Simulation summary

Q: What does DFT (r2SCAN) give for Sr(Ba) in Ba4Fe3PbO12 (Im-3m) (1 in 8) (remark: doubtful)?
A: The spin polarization P close to the Fermi level is 71.23 %.

Q: What does DFT (r2SCAN) give for B(i)⁰ in HfCoAl2 (P4/mmm) (32-atom cell) (remark: doubtful)?
A: The spin polarization P close to the Fermi level is -10.89 % and the total spin magnetic moment of the cell is 5.815 μ_B.

Task: estimate the DFT-LDA result for the (001) Hf2CoN2 surface (I4/mmm) (5.8 Å film) (remark: doubtful).
Answer: spin polarization P close to the Fermi level -1.72 %

Q: What does hybrid DFT (HSE06) give for a neutral Nb-on-Co antisite in Heusler NbCo2Al (Fm-3m) (32-atom cell) (remark: doubtful)?
A: The spin polarization P close to the Fermi level is 37.09 %.

Q: What does vdW-DF2 give for Ti(Sc) in Sc2Pt9Ni (P4/mmm) (1 in 4) (remark: doubtful)?
A: The spin polarization P close to the Fermi level is -7.06 %, the total spin magnetic moment of the cell is 1.357 μ_B and the highest spin magnetic moment among all atomic sites is 0.396 μ_B.

Q: What does WC give for Zr(Sc) (next to 1 Co and 7 Ir) in Sc3Ir2Co (P-3m1) (16.7% Zr) (remark: doubtful: the average over energy may be far from the value at the Fermi level itself, and can even change the other way)?
A: The spin polarization P close to the Fermi level is 17.07 %.

Q: What does DFT-LDA give for Cd(Ni) in BiNiF6 (R-3) (1 in 4) (remark: doubtful)?
A: The spin polarization P close to the Fermi level is 33.54 % and the total spin magnetic moment of the cell is 2.026 μ_B.

Task: estimate the SCAN+rVV10 result for the (10-10) DyAgSn surface (P63mc) (4.1 Å film).
Answer: spin polarization P close to the Fermi level -65.59 % and highest spin magnetic moment among all atomic sites 4.519 μ_B